DFT results

Formula; Case; Functional; Remark; lg(r_net / s⁻¹) per site, competing pathways excluded, T = 150 °C; lg(r_net / s⁻¹) per site, competing pathways excluded, T = 250 °C; lg(r_net / s⁻¹) per site, competing pathways excluded, T = 350 °C; lg(r_net / s⁻¹) per site, competing pathways excluded, T = 450 °C
amorphous Ta2O5 film surface with an areal OH density of 4.7/nm²; "reaction C3H9OSi* + H2 → C3H10OSi + H* at a full inhibitor layer of (dimethylamino)trimethylsilane (bound by SiMe3(NMe2) + H* → SiC3H9* + C2H7N; 3.9 per nm²), surface cell area 1.27 nm², p = 10 Pa"; transition-state theory on optB88-vdW//r²SCAN+rVV10; "r2SCAN+rVV10 missed its lab check on layers' densities and losses; one patch of a glass that a learned potential made; the loss may only thin the layer; the slab has a lower form"; -18.2; -14.0; -11.3; -9.4